First-principles data

Al$_6$N$_5$P in R3, rhombohedral by TASK => optical transition energy (median) 8.954 eV
Sr$_3$Ta$_2$O$_8$ in R$\bar{3}$m, rhombohedral by DFT-PBEsol => optical transition energy (median) 8.609 eV